Zr2CO in R-3m
functional: DFT (LDA)
ΔHf: -2.07 eV atom⁻¹

monoclinic Mg₂TiSiO₆ in #8
functional: vdW-DF-cx
remark: doubtful: it includes the strain energy of another functional's geometry
ΔHf: -2.93 eV atom⁻¹

tetragonal LaNO₄ in #141
functional: SevenNet-l3i5 (machine-learned potential)
ΔHf: -1.45 eV atom⁻¹

ScAlN2 in C2/m
functional: DFT (PBE)
remark: doubtful: it includes the strain energy of another functional's geometry
ΔHf: -1.41 eV atom⁻¹

Mn6Os7Ga16 in Fm-3m
functional: DFT (PBE)
ΔHf: -0.02 eV atom⁻¹

monoclinic Ta₂TiVC₄ in #10
functional: DFT (PBE)
remark: doubtful: it includes the strain energy of another functional's geometry
ΔHf: -0.67 eV atom⁻¹

cubic WAg in #221
functional: r2SCAN+rVV10
ΔHf: 1.28 eV atom⁻¹

α-quartz germanium(IV) oxide in #152
functional: MACE-MPA-0 (machine-learned potential)
ΔHf: -1.79 eV atom⁻¹
experimental value: formation enthalpy -551 kJ/mol (hexagonal, 298 K)

monoclinic SnSSe in #10
functional: SCAN
remark: doubtful: it includes the strain energy of another functional's geometry
ΔHf: -0.38 eV atom⁻¹

Li3CrNi4O8 in C2/m
functional: PBE+U
ΔHf: -1.68 eV atom⁻¹

Sr2SbVO6 in P4/mmm
functional: SCAN
remark: doubtful: it includes the strain energy of another functional's geometry
ΔHf: -2.66 eV atom⁻¹

Ba3Sn2 in P43212
functional: DFT (r2SCAN)
remark: doubtful: it includes the strain energy of another functional's geometry
ΔHf: -0.76 eV atom⁻¹

HfTaO4 in P21/c
functional: DFT (LDA)
remark: doubtful: it includes the strain energy of another functional's geometry
ΔHf: -3.44 eV atom⁻¹

tetragonal Ba₃Sn₂Te₇ in #139
functional: DFT (LDA)
remark: doubtful: it includes the strain energy of another functional's geometry
ΔHf: -0.89 eV atom⁻¹

IrNi3Ge2Si2 in Pm
functional: RPBE
remark: doubtful: it includes the strain energy of another functional's geometry
ΔHf: -0.38 eV atom⁻¹

monoclinic SnGeSiO₆ in #3
functional: LAK
remark: doubtful: it includes the strain energy of another functional's geometry
ΔHf: -2.09 eV atom⁻¹

trigonal GeSi₅ in #156
functional: SevenNet-l3i5 (machine-learned potential)
ΔHf: 0.01 eV atom⁻¹

tetragonal ZnPbS₂ in #123
functional: PET-OMat-S (machine-learned potential)
ΔHf: -0.32 eV atom⁻¹

rhombohedral TaMoCSi in #160
functional: DFT (LDA)
remark: doubtful: it includes the strain energy of another functional's geometry
ΔHf: -0.28 eV atom⁻¹

hexagonal CaAgAs in #194
functional: MACE-MPA-0 (machine-learned potential)
ΔHf: -0.74 eV atom⁻¹

trigonal InGa₃Se₄ in #156
functional: DFT (LDA)
ΔHf: -0.54 eV atom⁻¹

rhombohedral Zr₃TaC₄ in #166
functional: DFT (PBE)
ΔHf: -0.88 eV atom⁻¹

AlGa3As2Sb2 in P1, P1 order with 46% unlike pairs
functional: DFT (PBE)
ΔHf: -0.23 eV atom⁻¹

CoPt2Cu2 in R3m
functional: DFT (PBEsol)
ΔHf: -0.03 eV atom⁻¹

trigonal Si₃C₂Ge in #156
functional: DFT (PBE)
ΔHf: 0.07 eV atom⁻¹

monoclinic Sc₅InN₆ in #12
functional: RPBE
remark: doubtful: it includes the strain energy of another functional's geometry
ΔHf: -1.55 eV atom⁻¹

tetragonal Ru₂Co₃Si₁₀ in #139
functional: PET-OMat-S (machine-learned potential)
ΔHf: -0.38 eV atom⁻¹

trigonal CdHgTe₂ in #156
functional: DFT (PBEsol)
ΔHf: -0.25 eV atom⁻¹

Y2ZnSe4 in Fd-3m
functional: DFT (PBE)
remark: doubtful: it includes the strain energy of another functional's geometry
ΔHf: -1.52 eV atom⁻¹

TaHfC2 in P4/mmm
functional: PET-OMat-S (machine-learned potential)
ΔHf: -0.85 eV atom⁻¹

tetragonal PbSrNb₂O₆ in #123
functional: SevenNet-0 (machine-learned potential)
ΔHf: -2.39 eV atom⁻¹

Na4NCl in P-6m2
functional: MACE-MPA-0 (machine-learned potential)
remark: doubtful: it includes the strain energy of another functional's geometry
ΔHf: -0.34 eV atom⁻¹